{"compound": "one NH3 molecule on unsupported monolayer h-BN containing a four-vacancy cluster (one N site and its three first neighbors) with substitutional O at its 6 edge sites", "system": "at the transition state for permeation", "method": "r2SCAN+rVV10", "harmonic wavenumber of the guest with the sheet held still (highest mode) [cm-1]": 3758, "harmonic wavenumber of the guest with the sheet held still (2nd highest mode) [cm-1]": 3739, "harmonic wavenumber of the guest with the sheet held still (3rd highest mode) [cm-1]": 3610, "harmonic wavenumber of the guest with the sheet held still (4th highest mode) [cm-1]": 1677, "harmonic wavenumber of the guest with the sheet held still (5th highest mode) [cm-1]": 1673, "harmonic wavenumber of the guest with the sheet held still (6th highest mode) [cm-1]": 979}
{"compound": "one Ar atom on free-standing monolayer h-BN with a divacancy", "system": "at the transition state for permeation", "method": "r2SCAN+rVV10", "remark": "bonds of the sheet break open", "harmonic wavenumber of the guest with the sheet held still (highest mode) [cm-1]": 334, "harmonic wavenumber of the guest with the sheet held still (2nd highest mode) [cm-1]": 321}
{"compound": "one H2 molecule on free-standing graphene with a divacancy whose 4 rim atoms are replaced by O", "system": "at the transition state for permeation", "method": "r2SCAN+rVV10", "harmonic wavenumber of the guest with the sheet held still (highest mode) [cm-1]": 4684, "harmonic wavenumber of the guest with the sheet held still (2nd highest mode) [cm-1]": 1167, "harmonic wavenumber of the guest with the sheet held still (3rd highest mode) [cm-1]": 1069, "harmonic wavenumber of the guest with the sheet held still (4th highest mode) [cm-1]": 732, "harmonic wavenumber of the guest with the sheet held still (5th highest mode) [cm-1]": 419, "imaginary wavenumber along the path with the sheet held still [cm-1]": 693}